Calculated properties

When the reaction SiH3CH3(g) → SiH2CH3* + H* (dissociative adsorption) at two top atoms that face each other across a trough (bare Si and bare Si) on H-terminated Si(110) except at the reaction site (1.25 nm² cell) is calculated with RPBE//r2SCAN+rVV10 (remark: not checked against measurements), the adsorption energy before reaction, E(adsorbed) − E(separated) is 0.22 eV and the reaction energy from separated reactants to product is -1.79 eV.

When the reaction O-SbBr2* + H2O → O-SbBr(OH)* + HBr (co-reactant's ligand exchange; following O-H* + SbBr3 → O-SbBr2* + HBr; the grafted Sb is bonded to one O of the surface) on OH-terminated α-cristobalite SiO2(101), 4.9 single SiOH/nm² (1.63 nm² cell) is calculated with ωB97M-V//r2SCAN+rVV10 with a CCSD(T) cluster correction (remark: not checked against measurements), the adsorption energy before reaction, E(adsorbed) − E(separated) is -0.65 eV, the E(separated products) − E(separated reactants) is 0.53 eV, the reaction energy to the adsorbed product state, referenced to the separated reactants, before desorption is 0.26 eV and the desorption energy of the gas-phase product is 0.26 eV.

We ran HSE06-D3(BJ)//r2SCAN+rVV10 on the etch step (*Ge)2SiCl2 + Cl(g) → (*Ge)SiCl3 + *Ge• (Cl• breaking the Si-Ge back bond, from the Si side; once the site has reacted with 1 Cl2) on Si0.5Ge0.5(100)-2×1 capped with one Cl per dimer atom (at a site where one Si atom starts bonded to Cl at 2.03, Cl at 2.09, Ge at 2.37, Ge at 2.43 Å, 1.22 nm² cell) (remark: not checked against measurements; includes the strain of a crowded layer; one random arrangement of the alloy; without the halogen atom's spin-orbit coupling) and found that its E_ads of the reactant prior to reaction (more negative = stronger binding) is -0.30 eV.

When the etch step (*N)2Si(OH)2 + H3PO4(g) → (*N)Si(OH)2(OPO(OH)2)···*NH (H3PO4 adding across the Si-N back bond; once the site has reacted with 1 H2O; the site also has a dative bond to *NH2) on NH2/NH-terminated β-Si3N4(0001) (6.0 and 6.0 nm⁻², respectively) (1.50 nm² cell) is calculated with r2SCAN+rVV10 (remark: not checked against measurements; a proton is already shared or passed in the adsorbed state), the E_ads of the reactant prior to reaction (more negative = stronger binding) is -1.55 eV.

When the etch step (*Ge)(*GeH)2Ge(OH) + HF(g) → (*Ge)(*GeH)GeF(OH) + *GeH2 (HF breaking the Ge-Ge chain bond) on H/Ge(110) at a coverage of one H on every top-layer Ge atom (1.36 nm² cell) is calculated with rev-vdW-DF2//r2SCAN+rVV10 (remark: not checked against measurements), the E_ads = E(surface + reactant) − E(surface) − E(reactant) is -0.53 eV and the product energy relative to the separated reactants is 0.53 eV.

We ran r2SCAN+rVV10 on the reaction O-H* + ZnEt2 → O-ZnEt* + C2H6 (first ligand exchange) on chlorinated α-Al2O3 (0001) surface with 5.1 terminal Cl and 5.1 bridging OH groups per square nanometre (1.37 nm² cell) (remark: not checked against measurements) and found that its adsorption energy before reaction, E(adsorbed) − E(separated) is -0.39 eV, its E(separated products) − E(separated reactants) is -1.45 eV, its energy change from the separated reactants to the separated products, at the energetically preferred site found is -1.80 eV, its reaction energy to the adsorbed product state, referenced to the separated reactants, before desorption is -1.63 eV and its desorption energy of the gas-phase product is 0.18 eV.